Simulation summary

Cs3Mo2O8 (space group C2/m) by r2SCAN+U -> rigidity modulus 11 GPa, Young's modulus 28 GPa
DySCl (space group Pmmn, no. 59) by r2SCAN+rVV10 -> rigidity modulus 18 GPa, Young's modulus 46 GPa
MoFeSi (space group Pnma, no. 62) by r2SCAN+rVV10 -> rigidity modulus 102 GPa, Young's modulus 263 GPa
Ti4TaTe4 (space group I4/m, no. 87) by r²SCAN -> rigidity modulus 33 GPa, Young's modulus 80 GPa